bixbyite In2O3 (Ia-3), Sn on In's site next to a vacancy of In, charge -2, on the In site with 6 O at 2.18 Å and the In site with 6 O at 2.13 to 2.23 Å, atom: O with 1 Sn at 2.01 Å and 2 In at 2.08 to 2.19 Å, 2.0 Å from the defect; HSE06 ΔSCF on r²SCAN geometries (remark: such values missed their lab check); core-level O 1s binding-energy shift (relative to the perfect crystal): -0.98 eV
low-density a-InGaZnO4 model with ρ = 5.53 g·cm⁻³, O atom (neighbours Ga at 1.82 Å (which has 5 O), Ga at 1.88 Å (5 O), Zn at 1.92 Å (4 O); 3.46 Å from the defect) at interstitial H (charge -1; as H on metal; nearest metals In at 1.9 Å, In at 2.3 Å, Ga at 3.2 Å, In at 3.2 Å and In at 3.3 Å); LAK ΔSCF on r²SCAN geometries (remark: not checked against measurements; a learned potential made the glass; usually not the lowest form at this charge; without the cell's charged background, about 0.2 eV higher per unit of positive charge); core-level O 1s binding-energy shift (relative to its element's mean in the defect-free film): 0.01 eV
bare TiN (100) substrate, O atom (bonded to H and S, and to Ti of the surface) of intact adsorbed MeSO3H, areal coverage of 0.86 per square nanometer; r²SCAN ΔSCF on r²SCAN+rVV10 geometries (remark: not checked against measurements; at best metastable, as a reacted form is lower); core-level O 1s binding-energy shift (relative to O bonded to H and S in gaseous MeSO3H, after adding the adsorbate-free surface's work function): -2.51 eV; initial-state part of the O 1s shift (relative to O bonded to H and S in gaseous MeSO3H, after adding the adsorbate-free surface's work function): 0.93 eV; final-state (screening) part of the O 1s shift (relative to O bonded to H and S in gaseous MeSO3H, after adding the adsorbate-free surface's work function): -3.44 eV
alpha-quartz silica (P3221, no. 154), magnesium-potassium pair (Mg_Si–K_i), charge -1, atom: O with 1 Si at 1.55 Å, 1 Mg at 1.87 Å and 1 K at 2.82 Å, 1.9 Å from the defect; r²SCAN ΔSCF (remark: such values missed their lab check); core-level O 1s binding-energy shift (relative to the perfect crystal): -3.25 eV; initial-state part of the O 1s shift (relative to the perfect crystal): -3.00 eV; final-state (screening) part of the O 1s shift (relative to the perfect crystal): -0.25 eV
amorphous InGaZnO_x (In/Ga/Zn molar ratio 5/1/3), O atom (neighbours Ga at 1.87 Å (which has 3 O), In at 2.14 Å (6 O), In at 2.32 Å (5 O); 3.74 Å from the defect) at an O vacancy holding one H (charge -1; as H on metal; the missing O was bonded to 1 Ga and 2 Zn; nearest metals Zn at 2.0 Å, Zn at 2.0 Å, Ga at 2.1 Å, In at 2.6 Å and Ga at 3.3 Å); HSE06 ΔSCF on r²SCAN geometries (remark: not checked against measurements; a learned potential made the glass; metals trap two of the electrons, and in HSE06 such forms are almost never as stable as charge +1; without the cell's charged background, about 0.2 eV higher per unit of positive charge); core-level O 1s binding-energy shift (relative to its element's mean in the defect-free film): -0.46 eV
a-HfO2-coated a-SiO2, O atom (bonded to 1 H at 0.97 Å and 3 Hf at 2.15 to 2.33 Å; bonded to the added H; 4.4 Å into the amorphous HfO2 from the interface) at interstitial H (charge +1; 4.6 Å into the amorphous HfO2 from the interface) in a stack; PBEsol ΔSCF on HSE06 geometries (remark: atoms' shifts narrowly missed their lab check; one small model of the interface); core-level O 1s binding-energy shift (relative to the same atom without the defect): 2.33 eV; initial-state part of the O 1s shift (relative to the same atom without the defect): 1.64 eV; final-state (screening) part of the O 1s shift (relative to the same atom without the defect): 0.69 eV
Al2O3 (amorphous) between the (0001) faces of two ruthenium electrodes, O atom (bonded to 1 Al at 1.75 Å and 3 Ru at 2.07 to 2.23 Å; 1.5 Å outside the electrode's outer plane) in a stack; PBEsol ΔSCF on r²SCAN geometries (remark: atoms' shifts narrowly missed their lab check; one small model of the interface; the stack has a lower, rebuilt form; the shift's zero is unsure by a few tenths of an eV); core-level O 1s binding-energy shift (relative to the mean line 3 to 5.5 Å from the metal in the amorphous Al2O3): -0.65 eV; initial-state part of the O 1s shift (relative to the mean line 3 to 5.5 Å from the metal in the amorphous Al2O3): 1.12 eV; final-state (screening) part of the O 1s shift (relative to the mean line 3 to 5.5 Å from the metal in the amorphous Al2O3): -1.77 eV
amorphous In-Zn oxide (In:Zn = 5:1), O atom (of a hydroxyl; neighbours In at 2.10 Å (which has 5 O), In at 2.23 Å (5 O), In at 2.30 Å (5 O); H at 0.974 Å; 0.97 Å from the defect) at interstitial H (charge -1; as a hydroxyl; nearest metals In at 2.4 Å, In at 2.7 Å, In at 2.7 Å, In at 2.7 Å and In at 2.8 Å); HSE06 ΔSCF on r²SCAN geometries (remark: a learned potential made the glass; it may ionize in a larger cell; metals trap two of the electrons, and in HSE06 such forms are almost never as stable as charge +1; without the cell's charged background, about 0.2 eV higher per unit of positive charge); core-level O 1s binding-energy shift (relative to its element's mean in the defect-free film): 1.31 eV
amorphous InGaZnO_x (In/Ga/Zn molar ratio 2/1/1), O atom (neighbours Ga at 1.82 Å (which has 4 O), In at 2.07 Å (5 O), In at 2.17 Å (5 O)), melt-quench model no. 5, without defects; LAK ΔSCF on r²SCAN geometries (remark: not checked against measurements; a learned potential made the glass); core-level O 1s binding-energy shift (relative to its element's mean in the defect-free film): 0.10 eV
amorphous In-Ga-Zn oxide (In:Ga:Zn = 10:1:1), O atom (neighbours Zn at 1.94 Å (which has 4 O), In at 2.15 Å (4 O), In at 2.21 Å (5 O), In at 2.30 Å (5 O); 2.46 Å from the defect) at an O vacancy holding two H (charge 0; as two H on metals; the missing O was bonded to 3 In; nearest metals In at 1.7 Å, In at 2.3 Å, In at 2.3 Å, In at 3.1 Å and In at 3.6 Å); LAK ΔSCF on r²SCAN geometries (remark: not checked against measurements; a learned potential made the glass); core-level O 1s binding-energy shift (relative to its element's mean in the defect-free film): 0.36 eV
a-HfO2-coated a-InGaZn4O7, O atom (bonded to 3 Zn at 1.96 to 2.09 Å and 1 Hf at 2.21 Å; 1.5 Å into the amorphous InGaZn4O7 from the interface) in a stack; PBEsol ΔSCF on HSE06 geometries (remark: atoms' shifts narrowly missed their lab check; one small model of the interface); core-level O 1s binding-energy shift (relative to the mean line inside the amorphous InGaZn4O7): -0.54 eV; initial-state part of the O 1s shift (relative to the mean line inside the amorphous InGaZn4O7): -0.66 eV; final-state (screening) part of the O 1s shift (relative to the mean line inside the amorphous InGaZn4O7): 0.12 eV
a-Al2O3-coated a-InGaZn4O7, O atom (bonded to 1 H at 0.97 Å and 3 Al at 1.91 to 1.98 Å; bonded to the added H; 1.8 Å into the amorphous Al2O3 from the interface) at interstitial H (charge +1; 1.1 Å into the amorphous Al2O3 from the interface) in a stack; HSE06 ΔSCF (remark: atoms' shifts narrowly missed their lab check; one small model of the interface; includes this model's interface dipole); core-level O 1s binding-energy shift (relative to the mean line inside the amorphous InGaZn4O7 without the defect): 2.61 eV
bare, unpassivated (101) surface of the anatase polymorph of TiO2, O atom (in MoO2; bonded to Mo) of the adsorbed product of the step MoO2Cl* → MoO2* + Cl* (earlier: MoO2Cl2 dissociates at its bond to Cl), areal coverage of 0.86 per square nanometer; r²SCAN ΔSCF on r²SCAN+rVV10 geometries (remark: not checked against measurements; the product may have lower forms); core-level O 1s binding-energy shift (relative to O bonded to Mo in gaseous MoO2Cl2): -2.35 eV; initial-state part of the O 1s shift (relative to O bonded to Mo in gaseous MoO2Cl2): -0.78 eV; final-state (screening) part of the O 1s shift (relative to O bonded to Mo in gaseous MoO2Cl2): -1.57 eV
amorphous Al2O3 on monolayer MoS2, O atom (bonded to 2 Al at 1.70 to 1.73 Å with an angle of 130°; 1.9 Å into the amorphous Al2O3 from the interface) in a stack; HSE06 ΔSCF on HSE06+D3(BJ) geometries (remark: atoms' shifts narrowly missed their lab check; one small model of the interface); core-level O 1s binding-energy shift (relative to the mean line inside the amorphous Al2O3): -1.17 eV
HfO2/SiO2 on Si(110), added O atom (bonded to 3 Hf at 2.02 to 2.24 Å; 0.8 Å into the amorphous HfO2 from the SiO2/HfO2 interface nearest the channel's lower face) at interstitial O (charge -2; 0.8 Å into the amorphous HfO2 from the SiO2/HfO2 interface nearest the channel's lower face) in a stack; r²SCAN ΔSCF on HSE06 geometries (remark: atoms' shifts narrowly missed their lab check; one small model of the interface; includes a wider rearrangement of the stack; includes this model's interface dipole); core-level O 1s binding-energy shift (relative to the mean line inside the amorphous SiO2 on the channel's upper face without the defect): -2.27 eV
amorphous In-Zn-O with In:Zn = 1:1, O atom (neighbours Zn at 1.94 Å (which has 3 O), Zn at 2.03 Å (4 O), Zn at 2.04 Å (4 O), In at 2.10 Å (5 O); 1.7 Å from the defect) at an O vacancy (charge +2; the missing O was bonded to 1 In and 3 Zn; nearest metals Zn at 2.0 Å, Zn at 2.2 Å, Zn at 2.5 Å, In at 2.6 Å and Zn at 3.4 Å); HSE06 ΔSCF on r²SCAN geometries (remark: not checked against measurements; a learned potential made the glass; without the cell's charged background, about 0.2 eV higher per unit of positive charge); core-level O 1s binding-energy shift (relative to its element's mean in the defect-free film): 1.30 eV
amorphous In-Ga-O with In:Ga = 1:1, O atom (neighbours Ga at 1.83 Å (which has 4 O), Ga at 1.83 Å (4 O), In at 2.11 Å (6 O)), melt-quench model no. 1, without defects; r²SCAN ΔSCF (remark: not checked against measurements; a learned potential made the glass); core-level O 1s binding-energy shift (relative to its element's mean in the defect-free film): 1.05 eV
amorphous InGaZnO_x (In/Ga/Zn molar ratio 2/2/1), O atom (of a hydroxyl; neighbours Zn at 2.00 Å (which has 4 O), Ga at 2.01 Å (6 O), In at 2.31 Å (6 O); H at 0.975 Å; 0.98 Å from the defect) at interstitial H (charge -1; as a hydroxyl; nearest metals Ga at 2.4 Å, In at 2.4 Å, Zn at 2.5 Å, Zn at 2.7 Å and In at 3.1 Å); HSE06 ΔSCF on r²SCAN geometries (remark: a learned potential made the glass; metals trap two of the electrons, and in HSE06 such forms are almost never as stable as charge +1; includes a lasting rearrangement of the glass; without the cell's charged background, about 0.2 eV higher per unit of positive charge); core-level O 1s binding-energy shift (relative to its element's mean in the defect-free film): 1.18 eV
amorphous InGaZnO_x (In/Ga/Zn molar ratio 1/1/2), O atom (neighbours Zn at 1.98 Å (which has 4 O), In at 2.12 Å (4 O), In at 2.12 Å (6 O), In at 2.35 Å (5 O); 3.92 Å from the defect) at interstitial H (charge -1; as H on metal; nearest metals In at 1.8 Å, In at 1.9 Å, Zn at 2.2 Å, Zn at 2.9 Å and Zn at 3.2 Å); LAK ΔSCF on r²SCAN geometries (remark: not checked against measurements; a learned potential made the glass; usually not the lowest form at this charge; includes a lasting rearrangement of the glass; without the cell's charged background, about 0.2 eV higher per unit of positive charge); core-level O 1s binding-energy shift (relative to its element's mean in the defect-free film): -0.17 eV
baddeleyite (zirconia), carbon interstitial defect (C_i), charge +2, atom: O with 1 C at 1.31 Å and 3 Zr at 2.27 to 2.50 Å, 1.3 Å from the defect; HSE06 ΔSCF on r²SCAN geometries (remark: such values missed their lab check); core-level O 1s binding-energy shift (relative to the same site in the perfect crystal): 3.58 eV; core-level O 1s binding-energy shift (relative to the mean over O's sites in the perfect crystal): 3.33 eV
Al2O3/In0.5Ga0.5As(110), O atom (bonded to 3 Al at 1.72 to 1.89 Å; 1.2 Å into the amorphous Al2O3 from the interface) in a stack; r²SCAN ΔSCF on HSE06 geometries (remark: atoms' shifts narrowly missed their lab check; one small model of the interface; the alloy is an ordered stand-in); core-level O 1s binding-energy shift (relative to the mean line inside the amorphous Al2O3): -0.58 eV
bare NiAl (110) substrate, O atom (bonded to H and C, and to Al of the surface) of intact adsorbed EtOH, areal coverage of 1.08 per square nanometer; PBEsol ΔSCF on r²SCAN+rVV10 geometries (remark: not checked against measurements); core-level O 1s binding-energy shift (relative to O bonded to H and C in gaseous EtOH, after adding the adsorbate-free surface's work function): -0.13 eV
amorphous InGaZnO_x (In/Ga/Zn molar ratio 2/1/3), O atom (neighbours Ga at 1.79 Å (which has 4 O), In at 2.15 Å (6 O), In at 2.16 Å (6 O); 3.67 Å from the defect) at an O vacancy (charge 0; the missing O was bonded to 1 In and 2 Zn; nearest metals In at 1.2 Å, Zn at 2.3 Å, Zn at 2.4 Å, In at 3.0 Å and Zn at 3.1 Å); HSE06 ΔSCF on r²SCAN geometries (remark: not checked against measurements; a learned potential made the glass; includes a lasting rearrangement of the glass); core-level O 1s binding-energy shift (relative to its element's mean in the defect-free film): 0.02 eV
amorphous Ga-Zn oxide (Ga:Zn = 2:1), O atom (neighbours Ga at 1.83 Å (which has 4 O), Ga at 1.91 Å (4 O), Zn at 1.93 Å (4 O)), defect-free, quenched sample 2; r²SCAN ΔSCF (remark: not checked against measurements; a learned potential made the glass); core-level O 1s binding-energy shift (relative to its element's mean in the defect-free film): -0.03 eV
orthorhombic-phase (100) Hf0.5Zr0.5O2 on top of a-SiO2, O atom (bonded to 1 Si at 1.63 Å, 1 Hf at 2.17 Å and 1 Zr at 2.18 Å; 0.1 Å into the amorphous SiO2 from the interface) in a stack; HSE06 ΔSCF (remark: atoms' shifts narrowly missed their lab check; one small model of the interface; the alloy is an ordered stand-in; includes this model's interface dipole); core-level O 1s binding-energy shift (relative to the mean line inside the orthorhombic Hf0.5Zr0.5O2): 0.44 eV
amorphous InGaZnO_x (In/Ga/Zn molar ratio 5/1/6), O atom (neighbours Zn at 1.91 Å (which has 3 O), Zn at 1.97 Å (4 O), Zn at 2.03 Å (4 O), Zn at 2.07 Å (4 O); 2.57 Å from the defect) at an O vacancy holding one H (charge -1; as H on metal; the missing O was bonded to 1 In, 1 Ga and 2 Zn; nearest metals Zn at 2.0 Å, In at 2.1 Å, Zn at 2.3 Å, Ga at 2.4 Å and Zn at 2.9 Å); HSE06 ΔSCF on r²SCAN geometries (remark: not checked against measurements; a learned potential made the glass; it may ionize in a larger cell; metals trap two of the electrons, and in HSE06 such forms are almost never as stable as charge +1; without the cell's charged background, about 0.2 eV higher per unit of positive charge); core-level O 1s binding-energy shift (relative to its element's mean in the defect-free film): 0.53 eV
bare Ta(110) slab, O atom (bonded to H and C, and to 2 Ta of the surface) of intact adsorbed MeOH, areal coverage of 0.81 per square nanometer; r²SCAN ΔSCF on r²SCAN+rVV10 geometries (remark: not checked against measurements; at best metastable, as a reacted form is lower); core-level O 1s binding-energy shift (relative to O bonded to H and C in gaseous MeOH, after adding the adsorbate-free surface's work function): -0.40 eV; initial-state part of the O 1s shift (relative to O bonded to H and C in gaseous MeOH, after adding the adsorbate-free surface's work function): 3.65 eV; final-state (screening) part of the O 1s shift (relative to O bonded to H and C in gaseous MeOH, after adding the adsorbate-free surface's work function): -4.05 eV
bare Rh(111) slab, O atom (bonded to S, and to Rh of the surface) of intact adsorbed SO2, areal coverage of 1.01 per square nanometer; PBEsol ΔSCF on r²SCAN+rVV10 geometries (remark: not checked against measurements); core-level O 1s binding-energy shift (relative to O bonded to S in gaseous SO2, after adding the adsorbate-free surface's work function): -4.33 eV
bare Si(100) in the p(2×2) buckled-dimer reconstruction, O atom (in OH; bonded to H, and to Si of the surface) of reacted SiMe3(OH) (split into C3H9Si (on Si) and OH (on Si)), areal coverage of 0.85 per square nanometer; r²SCAN ΔSCF on r²SCAN+rVV10 geometries (remark: not checked against measurements; other products may be lower); core-level O 1s binding-energy shift (relative to O bonded to H and Si in gaseous SiMe3(OH)): -1.09 eV; initial-state part of the O 1s shift (relative to O bonded to H and Si in gaseous SiMe3(OH)): 1.18 eV; final-state (screening) part of the O 1s shift (relative to O bonded to H and Si in gaseous SiMe3(OH)): -2.27 eV
hydroxylated α-Al2O3(0001), with 15.3 bridging OH per nm², O atom (bonded to C and Al; accepting 2 H bonds from O) of intact adsorbed AlMe2(OiPr), coverage 0.73 per nm²; r²SCAN ΔSCF on r²SCAN+rVV10 geometries (remark: not checked against measurements); core-level O 1s binding-energy shift (relative to O bonded to C and Al in gaseous AlMe2(OiPr)): -1.54 eV; initial-state part of the O 1s shift (relative to O bonded to C and Al in gaseous AlMe2(OiPr)): -0.63 eV; final-state (screening) part of the O 1s shift (relative to O bonded to C and Al in gaseous AlMe2(OiPr)): -0.91 eV
fluorinated wurtzite ZnO(0001), with 5.6 bridging F per nm², surface O atom (bonded to 4 Zn; 2.0 Å below the surface's top heavy atom; one of 6 alike); r²SCAN ΔSCF on r²SCAN+rVV10 geometries (remark: its lab check passed, but had no case like this; the slab has an unscreened polarization field; the slab's own field lowers the top's lines by roughly 0.2 eV against the substrate's); core-level O 1s binding-energy shift (relative to the substrate's own line): -0.17 eV; initial-state part of the O 1s shift (relative to the substrate's own line): -0.42 eV
(010)-oriented monoclinic HfO2 between two (001)-oriented TiN electrodes with O added at an areal density of 3.7 nm⁻², O atom (bonded to 1 Nb at 1.94 Å and 2 Hf at 2.05 to 2.24 Å; bonded to the added Nb; 4.3 Å into the monoclinic HfO2(010) from the electrode's outer plane) at Nb on Hf's site (2.9 Å into the monoclinic HfO2(010) from the electrode's outer plane) in a stack; r²SCAN ΔSCF (remark: atoms' shifts narrowly missed their lab check; one small model of the interface); core-level O 1s binding-energy shift (relative to the same atom without the defect): -0.01 eV